Simulation summary

* trigonal ordered In$_3$P$_{0.5}$Sb$_{0.5}$Bi$_2$ (P3m1): GGA-PBEsol V/N 35 A^3/atom
* Ag3TiF7 (R3m), -2% uniaxial strain along [11-20]: HSE computed E$_{gap}$ 3.4 eV
* orthorhombic FeGa$_{12}$Ru$_3$ (Amm2), +1.2% (001) biaxial strain: evGW0@r2SCAN computed E$_{gap}$ 0.4 eV
* BaFeSO (P21/m): PBEsol+SOC largest local magnetic moment (spin contribution) 3.054 Bohr magnetons, maximum on-site orbital magnetic moment (absolute value) 0.138 Bohr magnetons
* orthorhombic GaLa$_2$Zn (Pmm2): r²SCAN D$_{calc}$ 6.639 g cm⁻³, nearest-neighbor distance averaged over all atoms 3.165 Å, cell parameter a 3.826 Å, cell length b 5.018 Å, cell length c 5.379 Å, average of the 12 shortest interatomic distances from the Ga site 3.335 Å
* rhombohedral CGaOY (R$\bar{3}$m): HSE12 elastic modulus C$_{13}$ 97.66 GPa, elastic modulus C$_{33}$ 272.2 GPa, elastic modulus C$_{44}$ 100.2 GPa, Poisson's ratio (Voigt–Reuss–Hill average) 0.230, isotropic aggregate V$_P$ 7.320 km s⁻¹, isotropic aggregate V$_S$ 4.334 km s⁻¹
* trigonal ordered Si$_{0.4375}$Ge$_{0.5625}$ (P3m1), uniaxially strained by +0.8% along [0001]: GGA-PBEsol E$_{strain}$ 0.756 meV/atom, uniaxial normal stress (compression negative) 1.407 GPa
* tetragonal CaCrMnP$_2$ (I$\bar{4}$m2), -3% (100) biaxial strain: GGA-PBEsol near-Fermi-level density of states (DOS, window half-width ≈ 0.2 eV) 0.567 states/eV per atom, spin polarization near E$_F$ 2.96 %, largest local magnetic moment (spin contribution) 1.564 Bohr magnetons, E$_{strain}$ 16.62 meV/atom, direction-averaged in-plane stress σ$_{ip}$ (positive for tension) -6.502 GPa
* trigonal BaO$_6$Pd$_2$Ra (P3m1): r2SCAN+D3(BJ) (remark: doubtful) harmonic average of the effective mass of holes over crystal directions 2.019 m₀
* rhombohedral ordered In$_{0.5}$Ga$_{0.5}$P$_{0.25}$As$_{0.75}$ (R3m), +2% (10$\bar{1}$0) biaxial strain: GGA-PBEsol (remark: without LO-TO splitting) maximum zone-center phonon frequency (no LO-TO splitting) 307 1/cm
* cubic Bi$_3$GaO (Pm$\bar{3}$m): r²SCAN lowest ω$_{opt}$(Γ) (< 0 if imaginary) -51.65 1/cm
* tetragonal Hg$_2$Si$_2$Sr (I4/mmm): HSE lowest ω$_{opt}$(Γ) (< 0 if imaginary) -77.27 1/cm
* LaPtI (P-3m1), +2.25% biaxial strain in the (0001) plane: HSE06+D3 computed E$_{gap}$ 1.2 eV
* orthorhombic ordered Sr$_{1.5}$Ca$_{0.5}$SO (Cmmm): HSE harmonic average of the effective mass of holes over crystal directions 0.818 m₀
* orthorhombic Br$_2$Cl$_2$GeNa$_2$ (Cmmm): PET-OMat-S (machine-learned potential) (remark: doubtful: the cell and its end members may not have kept one structure) formation energy referenced to the Cmmm phases of Na$_2$GeBr$_4$ and Na$_2$GeCl$_4$ -9.135 meV/atom
* monoclinic Ca$_4$Cl$_5$F$_3$ (Pm): r²SCAN D$_{calc}$ 2.783 g cm⁻³, nearest-neighbor distance averaged over all atoms 2.507 Å, cell parameter a 6.890 Å, cell length b 3.894 Å, conventional unit cell angle β 102.7 deg, mean F–neighbor distance (3 nearest neighbors) 2.385 Å